{"formula": "the gas-phase dissociative electron attachment e⁻ + Mn(EtCp)(OH) → Mn(OH)⁻ + EtCp", "xc": "PBE0-D3(BJ)//ωB97X-D3(BJ)", "remark": "not checked against measurements", "reaction threshold energy from thermochemistry at 0 K [eV]": 2.28}
{"formula": "diamond cubic Si", "sg": "Fd-3m", "case": "W on Si's site, charge -1, 1 unpaired electron, no free-carrier scattering, 1e20 defects/cm³", "xc": "r2SCAN + T-matrix and Boltzmann transport", "remark": "this method missed its lab check on dopants that give free carriers; leaves out scattering by the defect's spin or reorientation; sensitive to a small gap between the defect's levels", "phononic thermal conductivity k_ph at 200 K [W/(m K)]": 71.0, "phononic thermal conductivity k_ph at 400 K [W/(m K)]": 45.1, "phononic thermal conductivity k_ph at 600 K [W/(m K)]": 33.9}